{"formula": "amorphous SiO2 film surface with an areal OH density of 4.1/nm²", "case": "reaction [C2H3O2]* + Ta(NMe2)5 → NMe2* + [C2H3O2]Ta(NMe2)4 (Ta(NMe2)5 = pentakis(dimethylamido)tantalum) at a full inhibitor layer of acetic acid (bound by AcOH + OH* → C2H3O2* + H2O; 3.4 per nm²), less one molecule per cell,, 1.45 nm² supercell", "xc": "r2SCAN+rVV10", "remark": "not checked against measurements; an unconfirmed saddle; one patch of a glass that a learned potential made; the slab has a lower form", "E_TS − E(separated reactants) [eV]": 0.60, "activation barrier from the adsorbed state [eV]": 1.42}
{"formula": "bare Ru(0001) surface", "case": "reaction HfCp(OMe)3 → Hf(C5H5)(OMe)2* + OMe* (HfCp(OMe)3 = (cyclopentadienyl)trimethoxohafnium) at a full inhibitor layer of (dimethylamino)trimethylsilane (bound by SiMe3(NMe2) → SiC5H14N* + ½ H2; 1.9 per nm²), 1.57 nm² supercell", "xc": "rev-vdW-DF2//r2SCAN+rVV10", "remark": "not checked against measurements; from a constrained structure, not a true saddle; the inhibitors move aside, over an unknown barrier", "E_TS − E(separated reactants) [eV]": 0.07, "TS energy on the inhibited surface relative to that on the uninhibited surface, each at its best site [eV]": 1.93}
{"formula": "amorphous Si3N4 with 4.3 NH2 and 4.3 NH per nm²", "case": "reaction [C2H3O2]* + Mo(C6H6)2 → [C2H3O2]Mo(C6H6)* + C6H6 at a full inhibitor layer of acetic acid (bound by AcOH + NH2* → C2H3O2* + NH3; 4.3 per nm²), less one molecule per cell,, 1.16 nm² cell", "xc": "rev-vdW-DF2//r2SCAN+rVV10", "remark": "not checked against measurements; a structure isn't fully relaxed; from a constrained structure, not a true saddle; its edge-sharing tetrahedra may be unusually reactive; one patch of a glass that a learned potential made; the slab has a lower form; the true top may be higher", "E_TS − E(separated reactants) [eV]": -0.01}